At the WC level, PtSn4 (Ccce) (remark: doubtful: it includes the strain energy of another functional's geometry) shows a formation energy of -0.32 eV atom⁻¹.
According to DFT-PBEsol, the (11-20) face of Co2NiSi6 (#164) (3.8 Å thick layer) has a surface formation energy of 1.78 J/m2.
According to DFT-PBEsol, a neutral Sn vacancy in rock-salt SnSb (Fm-3m) (32-atom cell) has a density of states N(E) averaged over approximately E_F ± 0.4 eV of 0.519 states/eV per atom.
According to rev-vdW-DF2, a sheet of CrSBr (Pmmn) (2 layers) has an E_vac − E_CBM of 5.54 eV.
According to DFT-PBE, Ir2Co3 (#71) has a net magnetic moment μ of 0.95 μB/atom.
According to DFT (LDA), the (11-20) face of InGa2AlSb4 (#156) (8.8 Å thick layer) has an E_vac − E_VBM of 5.01 eV.
At the DFT-PBE level, a thin film exposing the (111) face of gold (t ≈ 12 Å, outermost Au atoms replaced with Ag) shows a density of states N(E) averaged over approximately E_F ± 0.2 eV of 0.291 states/eV per atom.
According to r2SCAN+rVV10, V_Se^0 (next to 1 Mo and 2 W) in NbW2MoSe8 (#25) (simulation box of 24 atoms) has a density of states N(E) averaged over approximately E_F ± 0.4 eV of 0.282 states/eV per atom.